a (101) superlattice of rutile TiO2 and ZrO2, 1 and 1 cation planes in turn, stress-free, space group Pc, the ideal rutile cell's axes, single domain at 0 K and fixed strain
functional: r²SCAN+rVV10 with PBEsol's Born charges and ε∞
remark: this method missed its lab check; the cell is polar, so this may be a frozen ferroelectric's response; undoped rutile TiO2 comes out much too soft
directionally averaged static relative permittivity εr: 51.5
static dielectric constant along the stacking direction: 61.7
εa(0): 46.0
b-axis static k value: 52.6
total (ionic + electronic) dielectric constant in the c direction: 55.8

alpha-quartz silicon dioxide, substitutional C on the O site paired with substitutional B on the Si site, charge 0, spin 1/2, about C1 symmetry, nucleus: O with 2 Si at 1.61 to 1.62 Å, 2.79 Å from the atom with the most spin
functional: HSE06
isotropic ¹⁷O hyperfine constant A_iso: -5.60 MHz
A_dip(¹⁷O) (A∥ = A_iso + 2A_dip): -2.63 MHz
¹⁷O quadrupole coupling constant: -4.72 MHz
electric field gradient asymmetry parameter: 0.42
spin density integrated over the atom's Voronoi cell: 0.015 electrons
site-projected net spin of s character (PAW sphere): 0.001 electrons